With rev-vdW-DF2, we obtain for H2 adsorbed on Ru(0001) precovered with 1.9 hfac per nm² (1.59 nm² cell, hfac: hexafluoroacetylacetonate) a d(H_ads–Ru_surf), shortest of 1.76 Å and a hydrogen–hydrogen bond length in the adsorbate of 0.88 Å.

With harmonic transition-state theory on rev-vdW-DF2, we obtain for the reaction Si2H6* → 2 SiH3* on Si-terminated C54-TiSi2(111) precovered with 5.9 I per nm² (1.36 nm² cell) (remark: this method missed its lab check on clean surfaces' barriers; the surface itself rearranges; the layer has a lower arrangement that the search missed; the saddle has no imaginary mode on a rigid slab; the layer rearranges into a higher form than its reference, and a lower one may exist) a log10(k_rev/s⁻¹) at 300 °C, per site at unit coverages of -2.7.